HSE06 hybrid DFT gives the (110) surface of Mn4FePtNi4 [P4/m] (4.7 Å film) an electronic density of states near the Fermi level (within about 0.2 eV) of 0.321 states/eV per atom, a near-EF spin polarization of -16.42 % and a maximum local spin moment of 4.268 μB.
r2SCAN meta-GGA predicts that Ta5Fe [P4/mmm, #123] has an electronic density of states near the Fermi level (within about 0.2 eV) of 0.853 states/eV per atom, a near-EF spin polarization of 6.54 % and a maximum local spin moment of 1.706 μB.
DFT-LDA gives La3BiSe2 [P-3m1] an electronic density of states near the Fermi level (within about 0.2 eV) of 0.430 states/eV per atom.
r2SCAN meta-GGA gives CeCuOS [P4/nmm, #129] an electronic density of states near the Fermi level (within about 0.2 eV) of 0.623 states/eV per atom, a near-EF spin polarization of 98.20 % and a maximum local spin moment of 0.916 μB.